{"formula": "LuSe2", "sg": "Pmmn", "case": "uniaxial strain ε = +1.5% along [100]", "xc": "DFT (PBEsol)", "remark": "doubtful: the cells may differ in a second way, such as a distortion that only some of them made, so their differences needn't come from the stated change", "density of states within about 0.4 eV of the Fermi level [states/eV per atom]": 0.087, "uniaxial stress, positive in tension [GPa]": -0.068}
{"formula": "V4SeTe7", "sg": "P3m1", "xc": "rSCAN", "density of states within about 0.4 eV of the Fermi level [states/eV per atom]": 0.306, "spin polarisation near the Fermi level [%]": 37.90, "largest spin moment on one atom [μB]": 1.275}
{"formula": "AgIn5", "sg": "I4/mcm", "xc": "DFT (r2SCAN)", "remark": "doubtful", "density of states within about 0.4 eV of the Fermi level [states/eV per atom]": 0.355}
{"formula": "TaW2SiGe", "sg": "Pmc21", "case": "lattice fixed to that of TaNb2SiGe", "xc": "DFT (PBEsol)", "density of states within about 0.4 eV of the Fermi level [states/eV per atom]": 0.649}
{"formula": "CrN", "sg": "I4/mmm", "case": "uniaxial strain ε = -3% along [100]", "xc": "DFT (PBEsol)", "density of states within about 0.4 eV of the Fermi level [states/eV per atom]": 0.730, "largest spin moment on one atom [μB]": 2.067, "energy relative to the unstrained cell [meV/atom]": 7.802, "uniaxial stress, positive in tension [GPa]": -9.080, "experiment": "unstrained CrN (phase not stated): ordered moment = 2.36 μB (for Cr, 4.2 K, low-temperature distorted phase, neutron diffraction)"}
{"formula": "Ni2Al", "sg": "Pnma", "case": "lattice fixed to that of Pd2Al", "xc": "DFT (PBEsol)", "density of states within about 0.4 eV of the Fermi level [states/eV per atom]": 0.864}
{"formula": "AuCu2GaS4", "sg": "Ama2", "xc": "DFT (PBEsol)", "density of states within about 0.4 eV of the Fermi level [states/eV per atom]": 0.544, "energy relative to the I-42m order [meV/atom]": 2.339}
{"formula": "CrRh2Pb", "sg": "I4/mmm", "xc": "DFT (LDA)", "density of states within about 0.4 eV of the Fermi level [states/eV per atom]": 0.706, "largest spin moment on one atom [μB]": 2.663}
{"formula": "MnO4", "sg": "P2/m", "case": "ferromagnetic (001) planes stacked antiferromagnetically", "xc": "TM", "density of states within about 0.4 eV of the Fermi level [states/eV per atom]": 0.554, "largest spin moment on one atom [μB]": 2.021}
{"formula": "Fe2InSi", "sg": "P4/mmm", "case": "spins alternating (100) planes", "xc": "DFT (PBEsol)", "density of states within about 0.4 eV of the Fermi level [states/eV per atom]": 1.087, "largest spin moment on one atom [μB]": 0.575, "energy relative to the ferromagnetic start [meV per Fe atom]": 10.03}
{"formula": "Cu9In2Ge", "sg": "P4/mmm", "case": "-1% equibiaxial strain in (110)", "xc": "DFT (r2SCAN)", "density of states within about 0.4 eV of the Fermi level [states/eV per atom]": 0.292, "energy relative to the unstrained cell [meV/atom]": 1.964, "mean in-plane stress, positive in tension [GPa]": -2.326}
{"formula": "La6TiNbBi10", "sg": "P-31m", "case": "+1% equibiaxial strain in (0001)", "xc": "DFT (r2SCAN)", "density of states within about 0.4 eV of the Fermi level [states/eV per atom]": 0.525}
{"formula": "FeTi2S4", "sg": "F-43m", "case": "+3% equibiaxial strain in (111)", "xc": "LAK", "density of states within about 0.4 eV of the Fermi level [states/eV per atom]": 0.728, "spin polarisation near the Fermi level [%]": 33.35, "largest spin moment on one atom [μB]": 3.176}
{"formula": "Sc6TeS4", "sg": "C2/m", "xc": "r2SCAN+rVV10", "density of states within about 0.4 eV of the Fermi level [states/eV per atom]": 0.563}
{"formula": "MgGeSe3", "sg": "Pnma", "xc": "AM05", "density of states within about 0.4 eV of the Fermi level [states/eV per atom]": 0.326}
{"formula": "Mn3SeO8", "sg": "P2", "xc": "DFT (PBEsol)", "remark": "not the ground state; doubtful: the average over energy may be far from the value at the Fermi level itself, and can even change the other way", "density of states within about 0.4 eV of the Fermi level [states/eV per atom]": 0.340, "spin polarisation near the Fermi level [%]": -33.09}
{"formula": "SiCP2", "sg": "P21", "xc": "MGGAC", "density of states within about 0.4 eV of the Fermi level [states/eV per atom]": 0.201}
{"formula": "NbMoCu2Al4", "sg": "C222", "xc": "DFT (r2SCAN)", "density of states within about 0.4 eV of the Fermi level [states/eV per atom]": 0.576, "energy relative to the P-4m2 order [meV/atom]": -3.246}
{"formula": "MnPd10", "sg": "C2/m", "xc": "PBEsol+SOC", "density of states within about 0.4 eV of the Fermi level [states/eV per atom]": 1.405, "largest spin moment on one atom [μB]": 3.787, "largest orbital moment on one atom, in size [μB]": 0.018}
{"formula": "Sc4AsTeSe3", "sg": "P-1", "case": "P-1-ordered, unlike-pair fraction 44%", "xc": "r2SCAN+SOC", "density of states within about 0.4 eV of the Fermi level [states/eV per atom]": 0.356}
{"formula": "Zr4MoGa3", "sg": "I4/mcm", "xc": "r2SCAN+SOC", "density of states within about 0.4 eV of the Fermi level [states/eV per atom]": 0.866}
{"formula": "Sn3PdNi12", "sg": "P4/mmm", "xc": "DFT (PBEsol)", "density of states within about 0.4 eV of the Fermi level [states/eV per atom]": 1.136, "spin polarisation near the Fermi level [%]": -16.01, "largest spin moment on one atom [μB]": 0.446}
{"formula": "BaCu4Se3", "sg": "Cmcm", "case": "+3% equibiaxial strain in (100)", "xc": "DFT (PBEsol)", "density of states within about 0.4 eV of the Fermi level [states/eV per atom]": 0.118, "energy relative to the unstrained cell [meV/atom]": 10.33, "mean in-plane stress, positive in tension [GPa]": 2.798}
{"formula": "FeIr2Zn", "sg": "P4/mmm", "xc": "TPSS", "density of states within about 0.4 eV of the Fermi level [states/eV per atom]": 0.811, "largest spin moment on one atom [μB]": 2.332}
{"formula": "TaW3Se8", "sg": "P-6m2", "case": "-1.6% biaxial strain in the (0001) plane", "xc": "DFT (LDA)", "density of states within about 0.4 eV of the Fermi level [states/eV per atom]": 0.230}
{"formula": "LiFeO2", "sg": "I41/amd", "case": "up-up-down-down magnetic structure", "xc": "DFT (r2SCAN)", "density of states within about 0.4 eV of the Fermi level [states/eV per atom]": 0.133, "largest spin moment on one atom [μB]": 4.126, "experiment": "LiFeO2 (tetragonal, I41/amd): ordered moment = 4.5 μB (for Fe, 77 K)"}
{"formula": "WTiSSe2Te", "sg": "P3m1", "xc": "hybrid DFT (HSE06)", "density of states within about 0.4 eV of the Fermi level [states/eV per atom]": 0.245}
{"formula": "Ruddlesden–Popper Sr3V2O7", "sg": "I4/mmm", "case": "+2.4% uniaxial strain along [100]", "xc": "DFT (r2SCAN)", "density of states within about 0.4 eV of the Fermi level [states/eV per atom]": 0.306, "spin polarisation near the Fermi level [%]": 94.96, "largest spin moment on one atom [μB]": 1.014, "energy relative to the unstrained cell [meV/atom]": 4.459, "uniaxial stress, positive in tension [GPa]": 4.711}
{"formula": "CsCl-type CoSi", "case": "NM calculation", "xc": "DFT (LDA)", "density of states within about 0.4 eV of the Fermi level [states/eV per atom]": 0.921}
{"formula": "Hf4NbS8Te2", "sg": "P3m1", "xc": "SOGGA", "density of states within about 0.4 eV of the Fermi level [states/eV per atom]": 0.298}
{"formula": "Pt2NiAgCo8", "sg": "P2/m", "case": "lattice fixed to that of Pt2NiAgCu8", "xc": "DFT (PBEsol)", "density of states within about 0.4 eV of the Fermi level [states/eV per atom]": 1.152, "spin polarisation near the Fermi level [%]": -67.43, "largest spin moment on one atom [μB]": 1.814}
{"formula": "HfTaNb2S8", "sg": "C2/m", "case": "+3% biaxial strain in the (100) plane", "xc": "vdW-DF-C09", "density of states within about 0.4 eV of the Fermi level [states/eV per atom]": 0.442}